Simulation summary

Calculations on Nb3B2 in P4/mbm, #127 with DFT (r2SCAN) yield an optical reflectance for 555 nm light of 54 % and a reflectivity difference ΔR between polarisations at λ = 555 nm of 1 points.